Computed values

formula, space group, system, functional, remark, result
Ti2SnN, R-3m, -, r²SCAN, -, mass density 6.463 g/cm^3; mean NN distance 2.317 Å; lattice constant a 3.170 Å; lattice constant c 20.23 Å; mean distance d_avg of the 12 nearest atoms from the Sn site 3.075 Å
HfVSi2O7, C2, -, HISS, -, calculated bandgap energy 4.46 eV
MgZnC4N4S4, I-4, -, evGW@r2SCAN, -, calculated bandgap energy 7.60 eV
InGaNBi, P3m1, -, AM05, -, ΔEf 0.12 eV atom⁻¹
Na2Rh, Fm-3m, -, LDA, -, lowest optical phonon frequency at Γ (imaginary shown as negative) 163.6 cm^-1
Ti4MoWAl6, C2/m, -, PET-OMat-S (machine-learned potential), -, compression modulus 132 GPa
TlPbGaF6, P3, -, GGA-PBEsol, -, cell volume per atom 16.4 A^3/atom
HfMoZrCN2, Cmcm, under 8 GPa, HSE, -, electronic DOS in a window of about ±0.4 eV centered on the Fermi energy 0.437 states/eV per atom
Ti4N3, Cmmm, -, vdW-DF2, -, cell volume per atom 11.5 A^3/atom
InGaSSe, R3m, -, r2SCAN+D3(BJ), -, "calculated direct gap Eg,dir 1.055 eV"
HfSe2I2, C2/m, -, r2SCAN+D3(BJ), without LO-TO splitting, ω_max(Γ) 317 cm^-1
CdSiPAs, I2_12_12_1, -, LAK, doubtful: it includes the strain energy of another functional's geometry, ΔEf -0.24 eV atom⁻¹